1. trigonal AgCu$_{4}$Al$_{3}$(11$\bar{2}$0) surface (#156), 5.5 Å film: HSE06 (remark: doubtful: it includes the strain energy of another functional's geometry) surface energy per unit area 1.10 J/m^2
2. monoclinic PtPd$_{5}$(010) surface (#12), 12.4 Å film: EAM (force field) surface energy per unit area 1.82 J/m^2
3. tetragonal Al$_{3}$B$_{2}$As$_{5}$(100) surface (#119), 5.6 Å film: PBEsol surface energy per unit area 0.87 J/m^2
4. tetragonal GdPtSi(110) surface (#109), 7.2 Å film: SevenNet-0 (machine-learned potential) surface energy per unit area 1.09 J/m^2